DFT results

Q: What does DFT (r2SCAN) give for O12Pu3Rb2Ru [P2]?
A: The electron band mass is 6.60 mₑ.

Task: estimate the DFT (r2SCAN) result for Au6Sc5Zr [Immm].
Answer: Sc 3d contribution to N(EF) in states per eV per Sc atom 0.79, Zr 4d contribution to N(EF) in states per eV per Zr atom 1.44 and Au 5d contribution to N(EF) in states per eV per Au atom 0.085

Q: What does DFT (r2SCAN) give for O6OsSr2 [P21/c]?
A: The electron band mass is 1.80 mₑ.

Task: estimate the DFT (r2SCAN) result for Mg8Ni2Pd [C2/m].
Answer: hyperbolic bandwidth 0.00 eV and average interband ε₂ between 800 and 2500 nm 31

Task: estimate the hybrid DFT (HSE06) result for FMgNa2O4P [Pbcn].
Answer: calculated bandgap energy 6.78 eV

Q: What does DFT (r2SCAN) give for Ag2Al2Au3 [C2/m]?
A: The average interband ε₂ between 800 and 2500 nm is 34.

Task: estimate the hybrid DFT (HSE06) result for YPd3O6 [Cmmm].
Answer: max. abs. magnetic moment per Pd atom (within atomic spheres) 0.30 μB

Task: estimate the DFT (r2SCAN) result for Cs3NaNp2O9 [P-3m1].
Answer: calculated smallest direct band-gap energy Eg,dir 1.15 eV and calculated band-gap energy (incl. SOC) 0.62 eV

Task: estimate the hybrid DFT (HSE06) result for NaRbS2Zn [C2/c].
Answer: calculated bandgap energy 3.52 eV

Task: estimate the hybrid DFT (HSE06) result for Rb4RuO5 [C2].
Answer: calculated smallest direct band-gap energy Eg,dir 2.66 eV

Task: estimate the DFT (r2SCAN) result for Nb2O9Sr4 [Immm].
Answer: V/N 15.1 Å³/atom

Q: What does r²SCAN with spin–orbit coupling give for Ba5Re3O15F [P63cm]?
A: The valence-band spin splitting is 0.00 meV and the SOC-induced conduction-band spin splitting is 0.00 meV.